Calculated properties

When a neutral aluminum vacancy (site 1 of 4) in Rh₂Ni₅Al₇ (space group P2/m) (28-atom host supercell, chemical potentials taken from the elemental phases) is calculated with hybrid DFT (HSE06) (remark: doubtful: it includes the strain energy of another functional's geometry), the E_f is 2.9 eV.
We ran DFT (PBEsol) on a neutral N interstitial in HfCrAl4 (space group Pmma) (24-atom cell, from the pure elements) and found that its E_f is -1.3 eV.
When neutral sulfur on the tungsten site in WMoSSe₃ (space group P2₁/m) (24-atom host supercell, chemical potentials taken from the elemental phases) is calculated with rVV10, the E_f is 4.4 eV.
When a neutral Sc vacancy in YScAuAg (space group F-43m) (32-atom cell, from the pure elements) is calculated with DFT (r2SCAN), the E_f is 1.4 eV.
We ran DFT (PBEsol) on a neutral oxygen vacancy (site 2 of 8) in CaLa₃Ti₄O₁₂ (space group Pm) (40-atom host supercell, chemical potentials taken from the elemental phases) and found that its E_f is 6.2 eV.
When neutral hafnium on the indium site in Sc₂HfInC (space group P4/mmm) (30-atom host supercell, chemical potentials taken from the elemental phases) is calculated with PET-OMAD-S (machine-learned potential), the E_f is 2.9 eV.
We ran DFT (r2SCAN) on a neutral Ti vacancy in ScTiSnN (space group P63mc) (32-atom cell, from the pure elements) and found that its E_f is 2.3 eV.
We ran DFT (r2SCAN) on a neutral Ti interstitial in Ba2Ti2O5 (space group P4/mmm) (36-atom cell, from the pure elements) and found that its E_f is 4.5 eV.
When a neutral fluorine vacancy (3-fold site) in KCd₂F₅ (space group Immm) (32-atom host supercell, chemical potentials taken from the elemental phases) is calculated with DFT (r2SCAN), the E_f is 5.2 eV.
We ran hybrid DFT (HSE06) on neutral aluminum on the nickel site in Ir₂CoNiAl₄ (space group P4/mmm) (32-atom host supercell, chemical potentials taken from the elemental phases) (remark: doubtful: it includes the strain energy of another functional's geometry) and found that its E_f is 1.7 eV.
We ran vdW-DF2 on a neutral titanium vacancy in ZrTi₂N₃ (space group I4/mmm) (30-atom host supercell, chemical potentials taken from the elemental phases) (remark: doubtful: it includes the strain energy of another functional's geometry) and found that its E_f is 1.4 eV.
When a neutral iridium vacancy in Ti₂IrRh₉ (space group P4/mmm) (48-atom host supercell, chemical potentials taken from the elemental phases) is calculated with PET-OMat-S (machine-learned potential), the E_f is 1.3 eV.
We ran MACE-MPA-0 (machine-learned potential) on neutral gallium on the tungsten site in WCo₂Ga (space group P4/mmm) (32-atom host supercell, chemical potentials taken from the elemental phases) and found that its E_f is 0.1 eV.
We ran PET-OMAD-S (machine-learned potential) on a neutral boron vacancy in dinickel boride (Ni₂B) (space group Fm3̄m) (24-atom cell, B-rich growth conditions) and found that its E_f is 2.6 eV.
We ran AM05 on a neutral Tl vacancy in Tl2SeBr6 (space group I4/m) (36-atom cell, from the pure elements) (remark: doubtful: it includes the strain energy of another functional's geometry) and found that its E_f is 2.5 eV.
When a neutral Ag-on-Pt antisite (next to 12 Pt) in Pt7Ag (space group Fm-3m) (32-atom cell, Pt-rich) is calculated with DFT (PBEsol), the E_f is 0.5 eV.
We ran DFT (r2SCAN) on neutral chlorine on the iodine site in Cs₂TeCl₄I₂ (space group I4/m) (36-atom host supercell, chemical potentials taken from the elemental phases) and found that its E_f is -0.6 eV.
We ran hybrid DFT (HSE06) on a neutral palladium vacancy (site 3 of 3) in Ca₄RhPd₃ (space group P4/mmm) (32-atom host supercell, chemical potentials taken from the elemental phases) (remark: doubtful: it includes the strain energy of another functional's geometry) and found that its E_f is 1.2 eV.
We ran MACE-MPA-0 (machine-learned potential) on neutral silver on the gold site (8-fold site) in Sr₃Au₉Ag₂ (space group C2/m) (28-atom host supercell, chemical potentials taken from the elemental phases) and found that its E_f is 0.2 eV.
When a neutral Mo vacancy (site 1 of 2) in HfNbMo2N4 (space group P3m1) (32-atom cell, from the pure elements) is calculated with DFT (PBEsol), the E_f is -0.5 eV.
When neutral tin on the lanthanum site (next to 1 P, 2 Sn and 3 Te) in La₄SnPTe₂ (space group P2/m) (32-atom host supercell, chemical potentials taken from the elemental phases) is calculated with DFT (PBEsol), the E_f is 2.6 eV.
When neutral aluminum on the titanium site (site 1 of 2) in Ti₂AlC (space group R3m) (64-atom host supercell, chemical potentials taken from the elemental phases) is calculated with r2SCAN-L (remark: doubtful: it includes the strain energy of another functional's geometry), the E_f is 1.8 eV.
We ran DFT (r2SCAN) on a neutral magnesium self-interstitial in Mg₂YSnN (space group P4/mmm) (30-atom host supercell, chemical potentials taken from the elemental phases) and found that its E_f is 3.5 eV.
We ran DFT (r2SCAN) on a neutral C vacancy (site 2 of 4) in Hf7TiC8 (space group P4/mmm) (32-atom cell, from the pure elements) and found that its E_f is 1.8 eV.
When a neutral gold vacancy (site 3 of 5) in Au₁₂Ag₃Ga (space group P4/mmm) (32-atom host supercell, chemical potentials taken from the elemental phases) is calculated with DFT (PBEsol), the E_f is 0.8 eV.
We ran r2SCAN+rVV10 on a neutral germanium vacancy (site 2 of 4) in ordered Sn₀.₁₂₅Ge₀.₈₇₅ (space group P4̄m2) (32-atom cell, Ge-rich growth conditions) (remark: doubtful: it includes the strain energy of another functional's geometry) and found that its E_f is 2.0 eV.
When a neutral nickel vacancy (next to 11 Ni and 1 Si) in Ni₈Si (space group I4/mmm) (27-atom cell, Ni-rich growth conditions) is calculated with SevenNet-0 (machine-learned potential), the E_f is 1.0 eV.
When neutral vanadium on the strontium site in SrNi₂V₂O₈ (space group R3̄) (52-atom host supercell, chemical potentials taken from the elemental phases) is calculated with DFT (r2SCAN), the E_f is 4.8 eV.
When a neutral Nb-on-Ti antisite in Ti2Nb2C3 (space group P-1) (28-atom cell, from the pure elements) is calculated with DFT (PBEsol), the E_f is 0.3 eV.
When neutral scandium on the palladium site (13-fold site) in ScPd₆Sn₂ (space group P6̄2m) (27-atom host supercell, chemical potentials taken from the elemental phases) is calculated with DFT (PBEsol), the E_f is -0.3 eV.
When a neutral magnesium vacancy (site 1 of 3) in ordered Mg₀.₃₇₅Cd₀.₆₂₅Te (space group Pm) (32-atom host supercell, chemical potentials taken from the elemental phases) is calculated with DFT-LDA (remark: doubtful: it includes the strain energy of another functional's geometry), the E_f is 4.1 eV.
When a neutral Nb interstitial in Lu2AlNbO7 (space group Cm) (33-atom cell, from the pure elements) is calculated with hybrid DFT (HSE06), the E_f is 4.1 eV.